When the scandium-calcium pair (ScGa–CaGa) in gallium nitride (charge -1, atom: Ca with 4 N at 2.22 to 2.24 Å, part of the defect) is calculated with r2SCAN ΔSCF (remark: such values missed their lab check, which had only other elements), the Ca 2p core-level binding energy shift relative to substitutional Ca on the Ga site in charge state -1 is 0.04 eV, the initial-state contribution to the Ca 2p core-level shift relative to substitutional Ca on the Ga site in charge state -1 is 0.06 eV and the final-state screening term in ΔEB(Ca 2p) relative to Ca_Ga(q = -1) is -0.02 eV.
We ran PBEsol ΔSCF on r2SCAN geometries on the hafnium-calcium pair (HfZr–CaZr) in baddeleyite (zirconia) (charge -2, atom: Ca with 7 O at 2.21 to 2.41 Å, part of the defect) (remark: such values missed their lab check, which had only other elements) and found that its Ca 2p core-level binding energy shift relative to substitutional Ca on the Zr site in charge state -2 is 0.02 eV.